Sc4SnO [C2/c]
functional: r2SCAN
density: 4.49 g/cm³
energy above competing phases: 111 meV/atom
cohesive energy: 4.99 eV/atom
states at Fermi level: 0.38 per eV per atom